formula	symmetry	case	functional	result
ordered Hf<sub>0.5</sub>Zr<sub>0.5</sub>O<sub>2</sub>	-	thin (010)-oriented layer, with a thickness of about 10 Å, orientation given in the ordered crystal's own axes	DFT (PBEsol)	electron affinity χ 3.7 eV
ordered NbS<sub>1.5</sub>Se<sub>0.5</sub>	P3m1, No. 156	neutral point defect V<sub>S</sub> (site 4 of 6), 36-atom supercell, elemental reference states	r2SCAN+D3(BJ)	defect formation energy 2.5 eV